Calculated properties

At the DFT (LDA) level, Tl₂BiAsTe₄ (P2/m) shows a compression modulus of 41 GPa. At the DFT-HSE06 level, TlGa₄AlP₆ (P3m1) shows an electron band mass of 0.29 m₀.